The removal of one surface atom as NH3(g) on β-Si3N4(10-10) terminated with 4.5 NH2 and 4.5 NH per nm², at an adsorbed HCl coverage of 6.0 per nm² (A = 1.32 nm² per surface cell) was studied in RPBE//r²SCAN+rVV10 (remark: not checked against measurements; an upper bound), where its energy cost of removal at the easiest site found, with any ligands abstracted from the surface equals 0.53 eV.
The removal of one surface atom as Si(g) on Si(100)-p(2×2) + 3.4 S/nm², adsorbed on the bare buckled-dimer surface (A = 1.18 nm² per surface cell) was studied in r²SCAN+rVV10 (remark: not checked against measurements; a rebuilt layer, which a real surface needn't reach; an upper bound), where its energy cost of removal at the easiest site found, with any ligands abstracted from the surface equals 6.00 eV.
Within r²SCAN+rVV10, the removal of one surface atom as GeH2(g) on Ge(111), with one H on each top Ge atom, after adsorbing 6.4 H per nm² (1.25 nm² cell) (remark: not checked against measurements; a rebuilt layer, which a real surface needn't reach; an upper bound) is found to have an energy cost of removal at the easiest site found, with any ligands abstracted from the surface of 2.35 eV.
Within rev-vdW-DF2//r²SCAN+rVV10, the removal of one surface atom as CF(g) on initially bare diamond(100), with symmetric dimers (2×1), after adsorbing 1.0 HF per nm² (A = 1.01 nm² per surface cell) (remark: not checked against measurements; an upper bound; its electronic state is in doubt; r2SCAN+rVV10's magnetism here may be an artefact) is found to have an energy cost of removal at the easiest site found, with any ligands abstracted from the surface of 8.59 eV.
The removal of one surface atom as TiCl4(g) on tetragonal SrTiO3(001) with SrO termination, initially bare, after exchange of 5.0 O/nm², each for 2 Cl (A = 1.21 nm² per surface cell) was studied in HSE06//r²SCAN+rVV10 (remark: not checked against measurements; a rebuilt layer, which a real surface needn't reach; an upper bound), where its energy cost of removal at the easiest site found, with any ligands abstracted from the surface equals 6.27 eV.
The removal of one surface atom as PO(g) on InP(110) surface carrying 2.0 adsorbed oxygen atoms per nm², with no adsorbates beforehand (A = 1.47 nm² per surface cell) was studied in HSE06//r²SCAN+rVV10 (remark: not checked against measurements; a rebuilt layer, which a real surface needn't reach; an upper bound), where its energy cost of removal at the easiest site found, with any ligands abstracted from the surface equals 5.05 eV.
Within RPBE//r²SCAN+rVV10, the removal of one surface atom as GaF3(g) on OH/H-terminated GaN(10-10) (OH on every top Ga, H on every top N) with 6.1 HF nm⁻² adsorbed (A = 0.99 nm² per surface cell) (remark: not checked against measurements; a rebuilt layer, which a real surface needn't reach; an upper bound) is found to have an energy cost of removal at the easiest site found, with any ligands abstracted from the surface of 3.81 eV.
Within RPBE//r²SCAN+rVV10, the removal of one surface atom as WBr5(g) on initially unpassivated tungsten (110) surface with bromine adsorbed to an areal density of 7.1 atoms/nm² (A = 0.85 nm² per surface cell) (remark: not checked against measurements; an upper bound) is found to have an energy cost of removal at the easiest site found, with any ligands abstracted from the surface of 7.91 eV.
Within r²SCAN+rVV10, the removal of one surface atom as RuI3(g) on initially unpassivated ruthenium (0001) surface with iodine adsorbed to an areal density of 11.9 atoms/nm² (A = 0.76 nm² per surface cell) (remark: not checked against measurements; a rebuilt layer, which a real surface needn't reach; an upper bound) is found to have an energy cost of removal at the easiest site found, with any ligands abstracted from the surface of 2.02 eV.
Within rev-vdW-DF2//r²SCAN+rVV10, the removal of one surface atom as NO(g) on ZrN(100) surface carrying 2.4 adsorbed oxygen atoms per nm², with no adsorbates beforehand (A = 0.84 nm² per surface cell) (remark: not checked against measurements; a rebuilt layer, which a real surface needn't reach; an upper bound) is found to have an energy cost of removal at the easiest site found, with any ligands abstracted from the surface of 5.70 eV.
Within HSE06//r²SCAN+rVV10, the removal of one surface atom as HfF4(g) on fluorinated monoclinic HfO2(001), with 7.6 bridging F per nm², after adsorbing 1.9 HF per nm² (1.05 nm² cell) (remark: not checked against measurements; an upper bound; the starting surface has a lower form) is found to have an energy cost of removal at the easiest site found, with any ligands abstracted from the surface of 4.17 eV.